DFT results

NaAlTeS [C2/c] was studied in evGW0 from r2SCAN, where its minimum vertical QP gap in eigenvalue-only self-consistent GW with fixed W (evGW0) equals 4.08 eV. OsIn2Ga [P42/mnm] was studied in evGW0 from r2SCAN, where its minimum vertical QP gap in eigenvalue-only self-consistent GW with fixed W (evGW0) equals 1.17 eV.